Calculated properties

crystal & symmetry & case & method & result \\
\hline
W$_{2}$In$_{2}$BC & Amm2, orthorhombic & - & PET-MAD-S 1.6 (machine-learned potential) & energy of formation 0.35 eV per atom \\
HgPSe$_{3}$ & C2/m, monoclinic & -1% equibiaxial strain in (001) & PBE+D3(BJ) & energy relative to the unstrained cell 1.416 meV/atom; mean in-plane stress, positive in tension -0.894 GPa \\
Pb$_{2}$SnTiS$_{6}$ & Amm2, orthorhombic & - & AM05 & volume 28.3 Å³ per atom \\
SiC & R$\bar{3}$m, rhombohedral & -1.6% strain applied along the [11$\bar{2}$0] axis & PBE & energy relative to the unstrained cell 3.963 meV/atom; uniaxial stress, positive in tension -7.197 GPa \\